Crystal; Space group; Method; Result
GaBAsSb; #25; DFT (LDA); "modulus of rigidity (Hill average) 55.62 GPa; modulus of elasticity (Hill average) 137.1 GPa"
RuRhCo2; #166; MACE-MPA-0 (machine-learned potential); "modulus of rigidity (Hill average) 128.0 GPa; modulus of elasticity (Hill average) 324.1 GPa; elastic stiffness constant C11 454.2 GPa; elastic stiffness constant C12 170.0 GPa; elastic stiffness constant C13 115.0 GPa; elastic stiffness constant C33 384.6 GPa"
Ba2HfTe4; #139; DFT-PBE; "modulus of rigidity (Hill average) 16.82 GPa; modulus of elasticity (Hill average) 44.18 GPa; elastic stiffness constant C11 75.65 GPa; elastic stiffness constant C12 20.26 GPa; elastic stiffness constant C13 23.77 GPa; elastic stiffness constant C33 67.76 GPa"
ordered Sn0.5Ge0.4Si0.1; #160; SevenNet-l3i5 (machine-learned potential); "modulus of rigidity (Hill average) 15.43 GPa; modulus of elasticity (Hill average) 41.79 GPa; elastic stiffness constant C11 67.15 GPa; elastic stiffness constant C12 36.88 GPa; elastic stiffness constant C13 37.21 GPa; elastic stiffness constant C33 73.91 GPa"